Sn5S6 (space group C2/m) was studied in HSE, where its length of lattice vector a equals 7.581 Å, its lattice parameter b equals 11.28 Å, its c equals 7.092 Å, its theoretical density equals 4.422 g/cm^3, its average distance from each atom to its closest neighbor equals 2.603 Å and its β angle of the conventional unit cell equals 103.2 degrees.
Within HSE12+SOC, Y3ScPt4Ag4 (space group Cm) is found to have a DOS within ~0.4 eV of EF of 0.367 states/eV per atom.